First-principles data

zinc telluride (ZnTe) (P6222) | BLYP+D3(BJ) | compression modulus 65 GPa; vs experimental value: ZnTe (zincblende, F-43m): bulk modulus 51 GPa